Simulation summary

## monolayer MoSSe (Se-Mo-S from bottom to top) on monolayer WSe₂ with AbA BcB stacking, anion positions in capital letters, lowest plane first, strained to remove the lattice mismatch
rev-vdW-DF2 results
remark: not checked against measurements
ΔV (top vacuum − bottom vacuum): -822.8 mV
rigid-layer shear mode frequency: 17.1 cm^-1
LB mode frequency (rigid-layer approximation): 29.0 cm^-1

## polar o-phase (Pca21) HfO₂ (100) film with 2 layers of metal ions and vacuum on both sides, bulk polarization along c, pristine surfaces
r²SCAN on r²SCAN+rVV10 geometries results
remark: not checked against measurements; the film left that phase as it relaxed, and what it became depends on the search
slab energy in excess of the bulk crystal divided by the total area of both surfaces: 1.475 J/m^2
total energy relative to the bulk m-phase (P21/c): 1224.8 meV per cation
magnitude of the vacuum-level step across the film: 0.00 eV

## the aqueous oxidation of the Si-Ge bond of SiH2F-GeH3 (a cluster model of SiGe) by H2O2, 3 further explicit waters, etchant at 1 mol/L, multistep oxidation
PBE0-D3(BJ)/SMD//B3LYP-D4 results
remark: this method missed its lab check
G(reactant complex) − G(separated reactants) at 25 °C: 22.9 kJ mol⁻¹
Gibbs free energy of the first transition state (Si-O bond formation and 2 H transfers) relative to the separated reactants at 25 °C: 42.0 kJ mol⁻¹
Gibbs free energy of the intermediate (adduct) relative to the separated reactants at 25 °C: 41.6 kJ mol⁻¹
Gibbs energy of the second transition state relative to the separated reactants (Ge-O forms, Si-Ge breaks, O-O breaks and 2 H transfers, 25 °C): 67.2 kJ/mol
ΔGPC relative to isolated reactants (T = 25 °C): -420.3 kJ mol⁻¹

## (111) surface of SrF₂, reaction Sr(CH3)* + F* → Sr vacancy + SrF(CH3)(g) at a top Sr atom (originally bonded to 7 F), surface area of 1.29 nm² per cell
r²SCAN+rVV10 results
remark: not checked against measurements
etch product desorption energy: 6.39 eV